Calculated properties

Calculations on a (010)-oriented CdNaAs surface in No. 62 (8.9 Å thick) with HSE06 (remark: doubtful: it includes the strain energy of another functional's geometry) yield a surface formation energy of 0.49 J/m2.

Calculations on a neutral N vacancy (site 3 of 4) in Ga3Al3N4P2 in P3m1 (36-atom cell) with SG4 yield a DOS within ~0.4 eV of E_F of 0.127 states/eV per atom.

Calculations on a (010)-oriented Al2Ga3P4Sb surface in No. 44 (5.9 Å thick) with LDA (remark: doubtful: it includes the strain energy of another functional's geometry) yield a surface formation energy of 0.97 J/m2.

Calculations on trigonal Ti2C in No. 166 with PBEsol (remark: doubtful: it relaxed to a cell whose proportions differ from the given one's by over 8%) yield a DOS within ~0.4 eV of E_F of 0.634 states/eV per atom.